At the r2SCAN+rVV10 level, a tellurium-on-antimony substitution (Te_Sb) in ordered AlSb₀.₅As₀.₅ [P4̄m2] (atomically ordered alloy) shows a Bader charge of the Te atom in charge state +1 of -1.47 e.